Computed values

| Formula | Symmetry | Case | Method | Remark | Result |
|---|---|---|---|---|---|
| amorphous InZnO_x (In/Zn = 1/3) | - | In atom (bonded to 6 O; 2.74 Å from the defect) at interstitial H (charge -1; as a hydroxyl; nearest metals Zn at 2.3 Å, Zn at 2.5 Å, Zn at 2.7 Å, In at 2.7 Å and In at 2.7 Å) | LAK on r2SCAN geometries | such values missed their lab check, which had only other elements; a learned potential made the glass; it may ionize in a larger cell; metals trap two of the electrons, and in HSE06 such forms are almost never as stable as charge +1 | nuclear quadrupole interaction constant C_Q(¹¹⁵In) 175 MHz |
| amorphous Ga-Zn oxide (Ga:Zn = 2:1) | - | O atom (neighbours Ga at 1.79 Å (which has 4 O), Ga at 1.88 Å (4 O), Zn at 1.94 Å (4 O)), defect-free, quenched sample 8, 1 eV broadening, energy scale calibrated to ZnO's measured peak | r2SCAN with half a core hole | such values missed their lab check; a learned potential made the glass | O K-edge onset energy (σ = 0.25 Mb) 532.80 eV; O K-edge XAS centroid (528–548 eV) 539.18 eV; O K-edge XAS peak position (1st of 2 peaks) 536.4 eV; O K-edge photoabsorption peak location (no. 2 of 2) 539.4 eV |
| amorphous In-Ga-Zn oxide (In:Ga:Zn = 3:2:1) | - | O atom (neighbours Ga at 1.85 Å (which has 4 O), Zn at 1.95 Å (4 O), In at 2.16 Å (5 O)), defect-free, quenched sample 1, 1 eV broadening, energy scale calibrated to ZnO's measured peak | r2SCAN with a full core hole | not checked against measurements; a learned potential made the glass | absolute height of the 1st of 4 peaks in the oxygen K-edge absorption spectrum 0.87 Mb; O K-edge absorption cross section at the 2nd of 4 peaks 0.73 Mb; O K-edge NEXAFS cross section at the 3rd of 4 maxima 0.62 Mb; O K-edge absorption cross section at the 4th of 4 peaks 0.42 Mb |
| TiN | Fm-3m, cubic | ordered Si-for-Ti substitution (1 per 8 Ti sites), neutral Ti7SiN8 cell of symmetry Fm-3m, in tension along [100], other stresses relaxed | r2SCAN meta-GGA | - | dilatation at 1% applied strain in tension 0.6 %; dilatation at 2.5% applied strain in tension 1.6 %; dilatation at 5% applied strain in tension 3.3 %; dilatation at 7.5% applied strain in tension 5.0 %; dilatation at 10% applied strain in tension 6.8 %; dilatation at 12.5% applied strain in tension 8.5 % |
| ZB GaAs | - | interstitial Pd diffusion, path: the lowest for long-range travel, charge 0 | DFT (PBEsol) | a rival form or path lies close; an unconfirmed saddle; the same calculation in r2SCAN missed its lab check | lowest eigenvalue of the saddle-point elastic dipole tensor relative to the orientation-averaged ground state (positive for lattice expansion) -2.7 eV; middle eigenvalue of ΔP = P_saddle − ⟨P_ground state⟩, with ⟨ ⟩ the average over orientations (positive for lattice expansion) -1.9 eV; largest eigenvalue of ΔP_ij = P_ij(saddle) − ⟨P_ij(ground state)⟩ averaged over orientations (positive for lattice expansion) -1.3 eV |
| atomic boron incorporated interstitially just below the (10-10)-oriented Ru surface | - | 1.4 boron atoms per nm², in the most stable of the sites lying 2.15 to 4.3 Å under the surface | rev-vdW-DF2 | - | lowest of the three vibrational frequencies of B (host atoms fixed) 648 cm⁻¹; median of the three boron vibration frequencies in the rigid-lattice approximation 693 cm⁻¹; highest of three vibrational eigenfrequencies with only the B atom free to move 705 cm⁻¹ |
| CH3CH2OH(ad) → CH2CH2OH(ad) + H(ad) on Mo(110) with toluene precoverage 1.1 nm⁻² | - | slab cell with a surface area of 1.75 nm² | rev-vdW-DF2 | this method missed its lab check on clean surfaces' barriers | transition-state energy relative to the adsorbed reactant 0.72 eV; reverse barrier referenced to the products adsorbed separately 1.26 eV |
| hexagonal NbSi2 | P6_222, hexagonal | Pd dissolved, rich limits from the elemental reference phases or the onset of spontaneous vacancy formation, neglecting secondary compound phases | optB86b-vdW on r2SCAN geometries | the same calculation in r2SCAN missed its lab check; this route is in doubt | Nb-rich equilibrium activation enthalpy of diffusion via V_Nb, with its most stable site as the zero of energy 9.67 eV; equilibrium activation energy for diffusion by the Nb vacancy mechanism, relative to its most stable site (Si-rich limit) 6.44 eV |
| Zn2SnO4 (P4122) with W on 6.25% of the Zn sites (1.5×10²¹ cm⁻³) | - | periodic array of neutral dopants, site beside 6 O, at the undoped r2SCAN lattice, site symmetry 2, no spin-orbit coupling | LAK on r2SCAN geometries | not checked against measurements | W contribution to the conduction band minimum 13 %; conduction-band-edge spin splitting ΔE_c (minority − majority) 0.124 eV |
| one H2 molecule on free-standing pristine monolayer 1H-MoS2 | - | - | HSE06-D3(BJ) on r2SCAN+rVV10 geometries | r2SCAN+rVV10 missed its lab check on the few such cases measured | adsorption energy E_ads in the physisorbed state (negative when bound) -0.071 eV |
| 1T-HfS2 | P-3m1 | Mo on Hf's site | DD-RSH-CAM | - | closest molybdenum–sulfur distance, charge state +2 2.25 Å; displacement of Mo from the lattice site in charge state +2 0.43 Å; closest molybdenum–sulfur distance, charge state +1 2.22 Å; displacement of Mo from the lattice site in charge state +1 0.31 Å; closest molybdenum–sulfur distance, charge state 0 2.44 Å; displacement of Mo from the lattice site in charge state 0 0.01 Å |
| galena (PbS) | - | As_i center | HSE06 hybrid DFT | a lower state may be missing; the guest may have taken a host atom's site; a further charge may be stable; this method missed its lab check | most positive stable charge state 3 e |
| diamond cubic Si | Fd-3m | In on Si's site next to S on Si's site, charge 0, spin 1/2, about C3v symmetry | PBEsol on HSE06 geometries | probably depends on the cell's size | total spin population on the In atoms 0.02 electrons; total spin population on the S atoms 0.04 electrons; total spin population on the Si atoms 0.94 electrons |
| m-HfO2(001), clean surface | - | etch step Br2(g) → Br (on 1 Hf and 1 O) + Br (on 2 Hf), with the surface's Hf-O formed, and Hf-O parted (Br2 breaking its Br-Br bond), 1.06 nm² slab cell | RPBE//r2SCAN+rVV10 | not checked against measurements; a higher saddle may lie on the way; the saddle covers only a later part of the step; the surface is metastable, as it has a lower form | E_a from the adsorbed state 0.38 eV; TS energy relative to separated reactants 0.04 eV |
| Ir(cyclo[CH2CHCHCHCHCH])(MeCp) adsorbed on Ir(100) | - | - | rev-vdW-DF2 | a bond is so stretched that an adsorbate may be little more than its pieces; an adsorbate's ring lies on the surface, and has nearly left its metal | shortest iridium-iridium bond from adsorbate to surface 2.51 Å; shortest C-Ir distance (adsorbate C, surface Ir) 2.12 Å; longest C–C bond in the adsorbed species 1.52 Å; Ir–C bond length in the adsorbate 2.04 Å |
| Ge(100)-(2×1), with one H on each dimer atom | - | band of the bend of GeH bonded to three Ge (2 modes per cell) at the reacting site before the step Ge-H* + Hf(NEtMe)4 → Ge-NEtMe* + HfH(NEtMe)3, 1.3 nm² cell | DFT (PBEsol) | not checked against measurements | I_IR per cell (E ⊥ surface) 0.2 km/mol |
| a-InGaZnO4 (cooling rate 270 K/ps) | - | Zn atom (bonded to 4 O; 3.00 Å from the defect) at an O vacancy holding one H (charge -1; as H on metal; the missing O was bonded to 1 In, 1 Ga and 2 Zn; nearest metals Ga at 1.7 Å, Zn at 1.9 Å, In at 2.1 Å, Zn at 2.2 Å and Zn at 3.4 Å) | LAK on r2SCAN geometries | such values missed their lab check; a learned potential made the glass; metals trap two of the electrons, and in HSE06 such forms are almost never as stable as charge +1 | nuclear quadrupole coupling constant C_Q of ⁶⁷Zn 25.4 MHz |
| adsorbed TaI on the Si-terminated (10-12) surface of TaSi2 at a preadsorbed Si coverage of 15.7 atoms nm⁻² | - | slab cell with a surface area of 1.53 nm² | rev-vdW-DF2 | the surface itself rearranges; the layer rearranges into a lower form than its reference; the layer is metastable | net charge of the adsorbed species by Bader analysis 0.53 e; ΔWF on adsorption 0.13 eV; highest harmonic wavenumber of the adsorbate 186 cm⁻¹ |
| polar Pca2₁ Hf0.5Zr0.5O2 containing Y on 12.5% of cation sites together with compensating O-site vacancies on 3.12% of O sites | - | (001)-oriented film at 0% biaxial strain, single Hf14Zr14Y4O62 special quasirandom structure, lowest unconstrained polarization-switching path found for 32 formula units | r2SCAN+rVV10 | not checked against measurements | switching barrier E_b 68.0 meV per formula unit |
| cubic Ga3AlP4 | P-43m, cubic | Zn_i center, ordered alloy | r2SCAN with HSE06 band edges | a further charge may be stable; a lower state may be missing; the guest may have taken a host atom's site | lowest charge state that is stable 0.00 e |
| a-SiO2 with a free-OH surface coverage of 1.4 groups/nm² | - | etch step (*O)Si(OH)3 + H2O(g) + H2O(g) → *OH + H2O(g) + Si(OH)4(g) (H2O breaking the last Si-O back bond, with a second H2O as the proton's relay; once the site has reacted with 2 H2O), at the Si atom initially coordinated to four O atoms at 1.62, 1.63, 1.63 and 1.64 Å, breaking the 1.64 Å bond, 1.45 nm² supercell | RPBE//r2SCAN+rVV10 | not checked against measurements; one patch of a glass that a learned potential made; one site of one small amorphous model; the surface is metastable, as it has a lower form | total binding energy of the two coadsorbed reactants relative to the free molecules and surface (negative if bound) -1.21 eV; ΔE_rxn with reactants and products at infinite separation 0.34 eV; ΔE_rxn (separated reactants → separated products, best site found) 0.17 eV; energy of reaction from infinitely separated reactants to surface-bound products prior to desorption -0.26 eV; energy change on desorption of both gaseous product molecules 0.61 eV |
| the reaction SiF3I* → SiF2I* + F* on Mo/Si-terminated tetragonal MoSi2(110) | - | - | RPBE//rev-vdW-DF2 | only an estimate, as no saddle converged | transition-state energy relative to the adsorbed reactant 0.82 eV; apparent activation barrier, referenced to the gas-phase reactant 0.78 eV |
| amorphous indium gallium zinc oxide with an atomic ratio of In:Ga:Zn = 1:4:1 | - | O atom (bonded to 1 In and 2 Ga; 2.59 Å from the defect) at an O vacancy holding one H (charge -1; as H on metal; the missing O was bonded to 1 In and 3 Ga; nearest metals Ga at 1.8 Å, Ga at 2.0 Å, In at 2.5 Å, Ga at 2.5 Å and Ga at 3.1 Å) | HSE06 on r2SCAN geometries | such values missed their lab check; a learned potential made the glass; metals trap two of the electrons, and in HSE06 such forms are almost never as stable as charge +1 | ¹⁷O quadrupole coupling constant (C_Q) 5.76 MHz |
| fourth transition state in the aqueous cleavage of the Si-O bond of Si(OH)2F-OH by water | - | 3 further explicit waters, in pure water, associative path; at this point: Si-O breaks | ωB97M-V/SMD//B3LYP-D4 | - | Si-O Wiberg bond order (bond to the leaving group) 0.21; charge of the central Si in Knizia's intrinsic atomic orbital scheme 1.95 e; IAO charge on the leaving O -0.76 e |